First-principles data

Calculations on a neutral W-site vacancy (V_W) (site 3 of 3) in monoclinic W3MoSe7Te in Pm, monoclinic (24-site supercell, all Δμ = 0 relative to the elemental phases) with OFR2 (remark: doubtful: it includes the strain energy of another functional's geometry) yield a ΔEf of 4.42 eV.
With r2SCAN, we obtain for neutral interstitial K (K_i) in orthorhombic K2AuSb in Cmcm, orthorhombic (32-site supercell, all Δμ = 0 relative to the elemental phases) (remark: doubtful) a ΔEf of 1.30 eV.
With PBEsol, we obtain for a neutral F interstitial in Ga7P3As2Sb2 in Cm (42-atom cell, from the pure elements) a ΔEf of -2.24 eV.
Calculations on neutral interstitial S (S_i) in trigonal HgZn5S6 in P3m1, trigonal (48-site supercell, all Δμ = 0 relative to the elemental phases) with PBEsol yield a ΔEf of 1.61 eV.
With r²SCAN+D3(BJ), we obtain for a neutral Se-site vacancy (V_Se) (site 3 of 4) in trigonal Hf3TaSe8 in P-3m1, trigonal (36-site supercell, all Δμ = 0 relative to the elemental phases) a ΔEf of 4.11 eV.
Calculations on a neutral Rh antisite on the Sc site (Rh_Sc) (8-fold site) in rhombohedral Sc3Rh4Cu in R-3m, rhombohedral (32-site supercell, all Δμ = 0 relative to the elemental phases) with MACE-MPA-0 (machine-learned potential) yield a ΔEf of 2.79 eV.
Calculations on a neutral O-site vacancy (V_O) in orthorhombic Cd2OS in Cmc2_1, orthorhombic (32-site supercell, all Δμ = 0 relative to the elemental phases) with HSE06 (remark: doubtful: it includes the strain energy of another functional's geometry) yield a ΔEf of 2.57 eV.
Calculations on a neutral Ta-on-Nb antisite in TaNbO5 in P2/m (28-atom cell, from the pure elements) with WC (remark: doubtful: it includes the strain energy of another functional's geometry) yield a ΔEf of -0.77 eV.
Calculations on neutral H in an interstitial position (H_i) in tetragonal Pd3Al in P4/mbm, tetragonal (32-atom supercell, Al-rich conditions) with PET-OMat-S (machine-learned potential) yield a ΔEf of -0.28 eV.
With PBEsol, we obtain for neutral interstitial Cu (Cu_i) in monoclinic SrCuCrS3 in P2_1/m, monoclinic (24-site supercell, all Δμ = 0 relative to the elemental phases) a ΔEf of 1.49 eV.
With r2SCAN, we obtain for a neutral Hf vacancy in HfAuAl in P-6m2 (36-atom cell, from the pure elements) a ΔEf of 2.63 eV.
With PET-MAD-S 1.6 (machine-learned potential), we obtain for a neutral P antisite on the Se site (P_Se) in hexagonal Ti4C2PSe in P-6m2, hexagonal (32-site supercell, all Δμ = 0 relative to the elemental phases) a ΔEf of 0.17 eV.
Calculations on a neutral Ag-site vacancy (V_Ag) (site 2 of 5) in orthorhombic Au5Ag7 in Pmm2, orthorhombic (36-atom supercell, Ag-rich conditions) with r²SCAN+SOC (remark: doubtful: it includes the strain energy of another functional's geometry) yield a ΔEf of 0.97 eV.
Calculations on a neutral W-site vacancy (V_W) (site 4 of 4) in trigonal TaW4MoN6 in P3m1, trigonal (48-site supercell, all Δμ = 0 relative to the elemental phases) with r2SCAN yield a ΔEf of 0.63 eV.
Calculations on a neutral Al vacancy (site 2 of 3) in Sr2AuAg3Al4 in P-4m2 (30-atom cell, from the pure elements) with SevenNet-0 (machine-learned potential) yield a ΔEf of 0.79 eV.
With PET-MAD-S 1.6 (machine-learned potential), we obtain for neutral B in an interstitial position (B_i) in orthorhombic Y3AsS2 in Immm, orthorhombic (30-site supercell, all Δμ = 0 relative to the elemental phases) a ΔEf of 2.92 eV.
Calculations on a neutral P-site vacancy (V_P) (site 1 of 5) in triclinic In7P5As2 in P1, triclinic (28-site supercell, all Δμ = 0 relative to the elemental phases) with PBEsol yield a ΔEf of 2.40 eV.
With PBEsol, we obtain for a neutral Zn antisite on the In site (Zn_In) in hexagonal Hf4ZnInN2 in P-6m2, hexagonal (32-site supercell, all Δμ = 0 relative to the elemental phases) a ΔEf of 0.38 eV.
Calculations on a neutral Al antisite on the In site (Al_In) (site 2 of 4) in orthorhombic In7AlSb8 in Amm2, orthorhombic (32-site supercell, all Δμ = 0 relative to the elemental phases) with r2SCAN yield a ΔEf of -0.05 eV.
With SevenNet-l3i5 (machine-learned potential), we obtain for a neutral Zn-site vacancy (V_Zn) (13-fold site) in tetragonal HfPdZn4 in P4/mmm, tetragonal (24-site supercell, all Δμ = 0 relative to the elemental phases) (remark: doubtful: it relaxed to a cell whose proportions differ from the given one's by over 8%) a ΔEf of 1.01 eV.
Calculations on a neutral P antisite on the In site (P_In) (site 1 of 3) in orthorhombic In7GaP8 in Fmm2, orthorhombic (32-site supercell, all Δμ = 0 relative to the elemental phases) with SevenNet-l3i5+D3(BJ) (machine-learned potential) yield a ΔEf of 1.44 eV.
With PBEsol, we obtain for a neutral La antisite on the Rh site (La_Rh) in orthorhombic La5Rh2Ge in Fmmm, orthorhombic (32-site supercell, all Δμ = 0 relative to the elemental phases) a ΔEf of 2.57 eV.
Calculations on a neutral Sn-site vacancy (V_Sn) in tetragonal Cs2SnBr4I2 in I4/mmm, tetragonal (36-site supercell, all Δμ = 0 relative to the elemental phases) with PBEsol yield a ΔEf of 3.23 eV.
With r²SCAN+rVV10, we obtain for a neutral Li-on-S antisite in Li2SO4 in Cmcm (42-atom cell, from the pure elements) (remark: doubtful: it includes the strain energy of another functional's geometry) a ΔEf of 10.47 eV.
With MACE-MPA-0 (machine-learned potential), we obtain for neutral interstitial Al (Al_i) in rhombohedral In3Al3PAs5 in R3, rhombohedral (24-site supercell, all Δμ = 0 relative to the elemental phases) a ΔEf of 1.72 eV.
Calculations on a neutral N-site vacancy (V_N) (next to 3 Al and 1 Ga) in cubic GaAl6BN8 in F-43m, cubic (32-site supercell, all Δμ = 0 relative to the elemental phases) with r2SCAN yield a ΔEf of 5.50 eV.
Calculations on a neutral B-on-Si antisite in T2-Ta5B2Si in I4/mcm (32-atom cell, from the pure elements) with rev-vdW-DF2 (remark: doubtful: it includes the strain energy of another functional's geometry) yield a ΔEf of 1.24 eV.
Calculations on a neutral Al-site vacancy (V_Al) (site 1 of 4) in monoclinic ScAl4N5 in Cm, monoclinic (50-site supercell, all Δμ = 0 relative to the elemental phases) with PBEsol yield a ΔEf of 9.37 eV.
Calculations on a neutral Au-site vacancy (V_Au) (site 1 of 3) in tetragonal Sr2Au4AgSn3 in P-4m2, tetragonal (30-site supercell, all Δμ = 0 relative to the elemental phases) with r²SCAN+SOC (remark: doubtful: it includes the strain energy of another functional's geometry) yield a ΔEf of 0.74 eV.
With MACE-MPA-0 (machine-learned potential), we obtain for a neutral Au-on-Zn antisite in MgScAu4Zn2 in R-3m (32-atom cell, from the pure elements) a ΔEf of -0.02 eV.
With PBEsol, we obtain for a neutral Y-site vacancy (V_Y) (next to 1 Bi, 2 P and 3 Te) in triclinic Y6BiP2Te3 in P-1, triclinic (36-site supercell, all Δμ = 0 relative to the elemental phases) a ΔEf of 2.95 eV.
Calculations on a neutral Na interstitial in CsNaTlBi in R3m (32-atom cell, from the pure elements) with PET-OMat-S (machine-learned potential) yield a ΔEf of 0.13 eV.